First-principles data

Q: What does r2SCAN ΔSCF on r2SCAN+rVV10 geometries give for a surface Hf atom (bonded to 6 O, and to N of the adsorbate; 1.1 Å below the adsorbate-free surface's top heavy atom) beside intact adsorbed aniline on hydroxylated m-HfO$_2$(001) at a bridging OH coverage of 7.6 nm⁻² (coverage = 0.95/nm2) (remark: its lab check passed, but had no case like this; less sure for a transition metal in a compound)?
A: The ΔE$_B$(Hf 4f7/2) relative to the substrate line is -0.12 eV, the initial-state component of the Hf 4f7/2 binding energy shift with respect to the substrate line is -0.24 eV and the core-hole screening contribution to the Hf 4f7/2 BE shift relative to the substrate signal is 0.12 eV.